Simulation summary

| Formula | Space group | Case | Theory | Remark | Result |
|---|---|---|---|---|---|
| niobium mononitride | P6̄m2, hexagonal | vacancy-assisted potassium migration, Nb-substitutional, in a pair with V_Nb, rich limits at Δμi = 0 or zero vacancy formation energy, whichever is reached first, without other compounds | RPBE on r²SCAN geometries | the same calculation in r2SCAN missed its lab check; a structure wasn't relaxed in its final electronic state; diffusion in real samples may be far faster | diffusion activation energy at the equilibrium vacancy concentration under Nb-rich conditions 5.19 eV; diffusion activation energy at the equilibrium vacancy concentration under N-rich conditions 3.28 eV |
| amorphous In-Ga mixed oxide with a molar In-to-Ga ratio of 2:1 | - | O atom (bonded to 3 In; to 3 In and 1 Ga without the defect; 1.57 Å from the defect) at interstitial H (charge +1; as a hydroxyl; nearest metals In at 2.3 Å, In at 2.5 Å, In at 2.8 Å, In at 2.8 Å and In at 2.8 Å) | r2SCAN | such values missed their lab check; a learned potential made the glass | ¹⁷O NMR quadrupolar coupling parameter C_Q 3.61 MHz; quadrupole asymmetry parameter η 0.82 |